HfS₃Se₅Sn₃ (#156), +1.5% uniaxial strain along [11-20], other dimensions held
functional: HSE06+D3(BJ)
theoretical smallest direct gap: 1.518 eV
energy relative to the unstrained cell: 2.108 meV/atom
uniaxial stress, positive in tension: 1.881 GPa

CdHgS₄Zn₂ (#8), -0.75% uniaxial strain along [010]
functional: sX-LDA
theoretical smallest direct gap: 1.702 eV